DFT results

Formula; Space group; Functional; Result
SrMn2Ge; Pna2_1; r2SCAN; "ρ 5.08 g/cc; decomposition energy ΔE_d (compound minus competing phases) 259 meV atom⁻¹; E_coh 3.20 eV atom⁻¹; N(E_F) 0.30 per eV per atom"
ClF; P21/c; HSE06; calculated bandgap 3.71 eV
In2TeSe5; P1; r²SCAN+rVV10; "ρ 5.51 g/cc; decomposition energy ΔE_d (compound minus competing phases) 23 meV atom⁻¹; E_coh 3.07 eV atom⁻¹"
CsCe(BN2)(CN2); P-1; r2SCAN; bulk modulus K 46 GPa
LiNi2O(PO4); Cc; r²SCAN+U; calculated minimum direct energy gap 3.46 eV
MgAlH5; P2_1/c; r²SCANh; relative mass loss Δm/m_0 for the first H2 release step 5.37 %
WZn3As4; P-1; r²SCAN+rVV10; "ρ 7.36 g/cc; decomposition energy ΔE_d (compound minus competing phases) 111 meV atom⁻¹; E_coh 3.27 eV atom⁻¹; N(E_F) 0.20 per eV per atom"
Sc2HfNbSi2; P-4m2; r2SCAN; E_f -0.67 eV atom⁻¹